PBEsol gives ScWMn₂ in #225 a total magnetic moment per atom of 0.15 μ_B/atom.

r2SCAN predicts that the (210) surface plane of A15 Mo₃Sn has a surface energy of 2.35 J/m².

r2SCAN predicts that ScB₃C₃ in #167 has a volume of 10.3 Å³/atom.

r2SCAN gives Y3Si in P42/n a total magnetic moment per atom of 0.00 μ_B/atom.

r2SCAN gives Ta₃AsO₁₀ in #1 a G of 90 GPa and an elastic modulus of 224 GPa.

r2SCAN gives the (310) surface plane of RhPO₄ in #74 (remark: may be polar) a surface energy of 1.16 J/m².

HSE06 predicts that MgAl₂O₄ in #35 has a calculated E_gap of 6.70 eV.

r2SCAN predicts that Ti₂Os₃Si in #65 has a formation enthalpy of -0.71 eV per atom.